Calculated properties

formula  symmetry  case  functional  remark  result
TiTa₂W₆  P3̄1m, No. 162  -  SevenNet-0 (machine-learned potential)  without LO-TO splitting  maximum zone-center phonon frequency (no LO-TO splitting) 228 1/cm
CaMnAsH  P4/nmm, No. 129  5 GPa  GGA-PBEsol  -  relative volume variation -6.220 %
YMnCuSb₂  I4̄m2, No. 119  -  r²SCAN  not the ground state; doubtful  atomic volume 22.3 Å^3/atom
Sc₂CuAl₃  P3m1, No. 156  constrained to the Sc₂CuGa₃ lattice  GGA-PBEsol  -  elastic stiffness c33 117.8 GPa; elastic stiffness c44 86.71 GPa; Hill-averaged Poisson ratio 0.239; longitudinal sound velocity v_l (polycrystalline) 7.052 km s⁻¹; polycrystalline shear wave velocity 4.129 km s⁻¹; Debye temperature from elastic constants 532.5 K
BaSr2Mg3O6  C2  +1.5% shear strain between [100] and [010]  HSE  -  calculated band gap E_g 4.62 eV
strontium peroxide (SrO₂)  I4/mmm, No. 139  uniaxially strained by +2% along [100], zero transverse strain  HSE  -  mean nearest-neighbor separation 1.849 angstrom; shortest Sr–neighbor distance in the first coordination shell 2.613 angstrom; maximum first-shell Sr–neighbour separation r_max 2.632 angstrom
Ba₆Sr₅CaMg₄  C2/m, No. 12  +1% equibiaxial strain in (010)  r²SCAN  -  maximum first-shell Mg–neighbour separation r_max 4.292 angstrom; strain along the (010) plane normal -1.023 %
NbMoSi₂C₄  P3m1, No. 156  P3m1 chemical order, 20% hetero-pairs  PET-OMat-S (machine-learned potential)  -  heat of formation 0.13 eV per atom